DFT results

Within DFT-HSE06, a complex of F at an interstitial site and O at an interstitial site (Fᵢ–Oᵢ) in 4H-CSi (minimum-energy configuration at every charge state) (remark: not checked against measurements) is found to have a lowest principal value of the elastic dipole tensor for q = +1, E_F = E_VBM (positive = expansive) of 15.7 eV, a middle eigenvalue of the elastic dipole tensor, charge state +1, E_F at the valence band maximum (positive for lattice expansion) of 19.8 eV and an elastic dipole tensor, max. principal value (q = +1, E_F at VBM, > 0 for expansion) of 35.9 eV. Within DFT-HSE06, a complex of Si replacing Ga and the O self-interstitial (Si_Ga–Oᵢ) in monoclinic indium gallium zinc oxide (InGaZnO₄) (space group P2/m) (ordered cations, ground-state configuration in each charge state) (remark: not checked against measurements) is found to have a lowest principal value of the elastic dipole tensor for q = -1, E_F = E_VBM (positive = expansive) of -3.6 eV, a middle eigenvalue of the elastic dipole tensor, charge state -1, E_F at the valence band maximum (positive for lattice expansion) of 5.5 eV and an elastic dipole tensor, max. principal value (q = -1, E_F at VBM, > 0 for expansion) of 10.7 eV.